DFT results

We ran r2SCAN meta-GGA on Ag1 Ca1 In1 Sr1 [F-43m, #216] and found that its plasma frequency is 4.92 eV, its vF,rms is 6.32 ×10⁵ m/s and its interconnect figure of merit ρλ is 13.5 ×10⁻¹⁶ Ω m².

We ran r2SCAN meta-GGA on B4 Lu1 [P4/mbm, #127] and found that its number of 5d electrons per lutetium atom in filled states is 1.9, its Lu 5d-band center vs. EF (occupied states) is -4.49 eV, its number of 4f electrons per lutetium atom in filled states is 14, its Lu 4f-band center vs. EF (occupied states) is -5.37 eV, its number of 2p electrons per boron atom in filled states is 2.5 and its B 2p-band center vs. EF (occupied states) is -5.67 eV.

When Al1 Na1 O1 S1 [Pmc21, #26] is calculated with r2SCAN meta-GGA, the Vzz(Na) is -0.83 ×10²¹ V/m², the quadrupole asymmetry parameter for sodium is 0.63, the unsigned quadrupole coupling constant (QCC) of Na is 2.08 MHz, the highest zero-field quadrupole resonance frequency of the Na nuclei is 1.11 MHz, the Vzz(Al) is -2.82 ×10²¹ V/m² and the quadrupole asymmetry parameter for aluminum is 0.34.

When Ba8 Cl1 Sb5 [I-4, #82] is calculated with r2SCAN+rVV10, the electron density-of-states effective mass is 0.68 m_0, the Nc at 300 K is 1.4e+19 cm^-3, the gap to the next-higher conduction band is 0.08 eV, the effective hole mass is 0.77 m_0, the density of states effective mass of holes is 1.6 m_0 and the effective density of states at the valence band edge at 300 K is 4.8e+19 cm^-3.

We ran r2SCAN meta-GGA on Ca2 N3 U1 [Immm, #71] and found that its energy offset ΔE to the next same-spin valence band is 0.90 eV.

When In1 Mg1 Rh1 Ti1 [F-43m, #216] is calculated with r2SCAN + spin-orbit coupling, the valence-band spin-splitting energy is 0.00 meV, the valence-band spin-splitting constant is 0.05 eV Å, the spin splitting of the conduction band is 0.00 meV and the spin-splitting strength α in the conduction band is 0.09 eV Å.

We ran r2SCAN meta-GGA on B2 Ru5 Si1 Zr2 [P4/mbm, #127] and found that its shear modulus is 136 GPa, its Young's modulus is 347 GPa, its transverse contraction ratio is 0.28, its ρ is 9.38 g/cc, its K is 261 GPa and its universal anisotropy index A^U is 0.16.

When TiVGa [P4/nmm] is calculated with r2SCAN meta-GGA, the Ti 3d partial density of states at the Fermi level per eV per Ti atom is 0.60, the V 3d partial density of states at the Fermi level per eV per V atom is 1.15, the Ga 4s partial density of states at the Fermi level per eV per Ga atom is 0.010 and the Ga 4p partial density of states at the Fermi level per eV per Ga atom is 0.13.

When Al1 Au11 Ca1 [C2/m, #12] is calculated with r2SCAN meta-GGA, the ρ × λ (worst axis) is 21.8 ×10⁻¹⁶ Ω m².

When Co1 O4 Ru1 [P21/c, #14] is calculated with r2SCAN meta-GGA, the Curie–Weiss temperature is -963 K.

We ran r2SCAN+U on Cd1 K3 O9 Pu2 [Cm, #8] and found that its Pu–O nearest-neighbor distance is 1.94 Å, its Cd–O nearest-neighbor distance is 2.25 Å and its K–O nearest-neighbor distance is 2.95 Å.

When Co2 Ga1 Sr1 [P63/mmc, #194] is calculated with r2SCAN meta-GGA, the lightness (L*) is 73, the CIE a* is 1, the b* is -4 and the CIE 1976 a,b chroma is 5.

When Al1 S7 V1 Y3 [P63, #173] is calculated with r2SCAN meta-GGA, the Vzz(V) is -0.81 ×10²¹ V/m², the quadrupole asymmetry parameter for vanadium is 0.00, the unsigned quadrupole coupling constant (QCC) of V is 1.02 MHz and the highest zero-field quadrupole resonance frequency of the V nuclei is 0.218 MHz.

When YMgInSe3 [Cmcm] is calculated with r2SCAN+rVV10, the ΔHf is -1.4 eV atom⁻¹.

When As3 Ge2 P1 Zn2 [C2, #5] is calculated with r2SCAN meta-GGA, the mean energy of the filled arsenic 4s states measured from the valence band edge is -11.04 eV, the number of 4p electrons per arsenic atom in filled states is 3.9, the mean energy of the filled arsenic 4p states measured from the valence band edge is -3.07 eV, the number of 3p electrons per phosphorus atom in filled states is 4.0 and the mean energy of the filled phosphorus 3p states measured from the valence band edge is -3.44 eV.

We ran r2SCAN meta-GGA on Al2 Hf1 Pd1 [Cmcm, #63] and found that its ΔHf is -0.7 eV atom⁻¹.